Calculated properties

## ordered Cd0.25Mg0.5Zn0.25Te (Pm)
DFT (PBEsol) results
hole mass (harmonic mean over directions): 0.359 m_e
shear modulus (Hill average): 13.70 GPa
Young's modulus (Hill average): 36.88 GPa
highest zone-centre vibration of the computed cell: 254.0 cm⁻¹
energy of mixing from CdZn3Te4 and CdMg3Te4 in the Pm structure: 9.706 meV/atom
Poisson's ratio (Hill average): 0.346